Computed values

| compound | space group | case | theory | shortest O-Cu distance [Å] |
|---|---|---|---|---|
| Cu | Fm-3m | Mn-O pair (Mn on Cu's site and interstitial O), 108-site supercell, 1.90 Å apart, sharing 4 host neighbours, O beside 5 Cu | r2SCAN meta-GGA | 1.98 |